rev-vdW-DF2//r2SCAN+rVV10 predicts that a rearranged NH2- and NH-terminated amorphous Si3N4 surface at an adsorbed HCl coverage of 3.4 nm⁻² (lateral cell area of 1.16 nm²) (remark: a rebuilt layer, which a real surface needn't reach; one patch of a glass that a learned potential made; the starting surface has a lower form) has a shift of the vacuum level from the unmodified surface (against the potential deep in the slab) of 1.32 eV.

r2SCAN+rVV10//rev-vdW-DF2 gives NH3(ads) → NH2(ads) + H(ads) on Rh(111) at a CO precoverage of 9.9 nm⁻² (simulation cell of 1.01 nm² in the surface plane) (remark: not checked against measurements; the slab's lower magnetic state isn't used) a reaction energy (each species adsorbed separately) of 1.03 eV.